Simulation summary

Ti2Nb2MoNi (P4mm); PBEsol; minimum optical phonon frequency ω_min at the Γ point (imaginary modes negative): 75.90 1/cm
C7H13Cl2N (P212121), at 0.5 GPa; rVV10 (remark: doubtful: the cell isn't fully relaxed); minimum optical phonon frequency ω_min at the Γ point (imaginary modes negative): 33.59 1/cm
CoAgCu6 (P2/m); EAM (force field); minimum optical phonon frequency ω_min at the Γ point (imaginary modes negative): 45.34 1/cm
PbCr2O5 (P2_1/m); CHGNet 0.3.0 (machine-learned potential) (remark: not the ground state); minimum optical phonon frequency ω_min at the Γ point (imaginary modes negative): 21.30 1/cm
BeCd4S5 (R3m); PET-OMat-S (machine-learned potential); minimum optical phonon frequency ω_min at the Γ point (imaginary modes negative): 31.66 1/cm
Mo3Ni5 (Pmm2); PET-OMat-S (machine-learned potential); minimum optical phonon frequency ω_min at the Γ point (imaginary modes negative): 101.8 1/cm
Mn5Ge (P-62m); PBEsol; minimum optical phonon frequency ω_min at the Γ point (imaginary modes negative): 146.2 1/cm
Al3Mo2Cu (P4/mmm); HISS; minimum optical phonon frequency ω_min at the Γ point (imaginary modes negative): 80.01 1/cm
Mg2TiPb (P4/mmm); MACE-MPA-0 (machine-learned potential); minimum optical phonon frequency ω_min at the Γ point (imaginary modes negative): 123.0 1/cm
PtTlSe (C2/m); PET-OMat-S (machine-learned potential); minimum optical phonon frequency ω_min at the Γ point (imaginary modes negative): 46.99 1/cm
Mn2Fe3GaS8 (R-3m); MACE-MPA-0 (machine-learned potential); minimum optical phonon frequency ω_min at the Γ point (imaginary modes negative): 82.61 1/cm
Ca2GeSe4 (Cmmm); SevenNet-l3i5 (machine-learned potential); minimum optical phonon frequency ω_min at the Γ point (imaginary modes negative): 49.01 1/cm
Mg8Al (I4/mmm); PET-OMat-S (machine-learned potential); minimum optical phonon frequency ω_min at the Γ point (imaginary modes negative): 137.4 1/cm
CH7F5N6O2S (P-1), under an applied pressure of 1 GPa; rVV10; minimum optical phonon frequency ω_min at the Γ point (imaginary modes negative): 46.99 1/cm
Mg3BeN2O (P4/mmm); PBEsol; minimum optical phonon frequency ω_min at the Γ point (imaginary modes negative): 178.0 1/cm
Fe4Co6Pd5Pt (P-1); SevenNet-l3i5 (machine-learned potential); minimum optical phonon frequency ω_min at the Γ point (imaginary modes negative): -36.40 1/cm